Formula & Space group & System & Method & Result \\
\hline
Ge$_3$Ni$_2$Pd$_2$Si & Pm, #6 & -2% biaxial strain in the (001) plane & MACE-MPA-0 (machine-learned potential) & V/N 14 A^3/atom \\
fluorite-type LaH2 & Fm-3m & +0.75% uniaxial strain along [001] & DFT-PBE & lowest zone-center optical phonon frequency (negative if imaginary) 783.4 cm⁻¹ \\